First-principles data

## step in which adsorbed IrF6 and adsorbed B react to give adsorbed IrF5 and adsorbed BF on Ir(211)
RPBE//rev-vdW-DF2 results
remark: this method puts whole depositions too far uphill
reaction energy for separately adsorbed reactants and products: -2.08 eV

## the reaction cyclo[C(CHC)CH(O)CHCCHCH]* + O* → cyclo[C(CHC)CH(O)CHCCCH]* + OH* on Ru(10-11)
RPBE//rev-vdW-DF2 results
remark: not checked against measurements
reaction energy for separately adsorbed reactants and products: 0.64 eV

## the reaction MoF6* + BH2* → MoF5* + BH2F* on Mo(110)
r2SCAN+rVV10//rev-vdW-DF2 results
remark: this method puts whole depositions too far uphill; an adsorbed state has a lower form, perhaps behind a barrier
reaction energy for separately adsorbed reactants and products: -1.52 eV

## reaction Mo(N(CH3)2)2N* → Mo(N(CH3)2)N* + N(CH3)2* on Mo/N-terminated β-Mo2N(001)
r2SCAN+rVV10//rev-vdW-DF2 results
remark: this method puts whole depositions too far uphill
reaction energy for separately adsorbed reactants and products: 0.68 eV

## CF2* dissociation to CF* + F* at the (111) surface of copper
RPBE//rev-vdW-DF2 results
remark: not checked against measurements
reaction energy for separately adsorbed reactants and products: -0.17 eV

## amorphous SiO2 with 4.1 F per nm², reaction F* + MoCl5 → Cl* + MoFCl4, 1.45 nm² cell
rev-vdW-DF2//r2SCAN+rVV10 results
remark: not checked against measurements; one patch of a glass that a learned potential made; the slab has a lower form
ΔE, separated reactants → adsorbed products: 0.24 eV
E(separated products) − E(separated reactants): 0.42 eV
desorption energy of the gaseous by-product: 0.18 eV

## the reaction cyclo[CH2CH2CH2CH2CH2CH2]* → cyclo[CH2CH2CH2CH2CH2CH]* + H* on Rh(211)
optB88-vdW//rev-vdW-DF2 results
remark: not checked against measurements
reaction energy for separately adsorbed reactants and products: -0.08 eV

## silicon (100)-(2×1) with a single fluorine on each dimer atom, etch step H(g) → H (on its neighbour Si), with the surface's Si-Si parted (the first reaction of H• near the Si-Si back bond of (*Si)2(*SiF)SiF), in-plane supercell area: 1.18 nm2
HSE06-D3(BJ)//r2SCAN+rVV10 with a CCSD(T) cluster correction results
remark: not checked against measurements
reaction energy relative to the separated reactants: -0.87 eV